Computed values

Formula & Space group & Theory & Remark & Energy of mixing from Cd5HgS3Te3 and Cd5HgS3Se3 in the Cm structure [meV/atom] \\
\hline
HgCd$_5$S$_3$Te$_2$Se & Cm, No. 8 & DFT-LDA & doubtful: it includes the strain energy of another functional's geometry & -4.573 \\